First-principles data

r2SCAN predicts that PtRhO4 (space group P2/m) (remark: the magnetic order is undecided) has a maximum magnetic moment on an individual atom of 0.38 μ_B, a J$_s$ of 0.18 T, an abs((N_↑ − N_↓)/(N_↑ + N_↓)) at E$_F$ of 87 % and an energy of the lowest non-ferromagnetic order relative to the ferromagnetic state of 1 meV per magnetic atom.